First-principles data

PBE0-D3(BJ)//ωB97X-D3(BJ) gives the gas-phase dissociative electron attachment e⁻ + Mo(NtBu)Cl → MoCl + NtBu⁻ (remark: not checked against measurements) a thermochemical threshold energy at 0 K of 4.28 eV.

PBE0-D3(BJ)//ωB97X-D3(BJ) gives the gas-phase dissociative electron attachment e⁻ + Rh(allyl)(CO)3 → Rh(allyl)(CO)2⁻ + CO (remark: not checked against measurements) a thermochemical threshold energy at 0 K of 0.05 eV.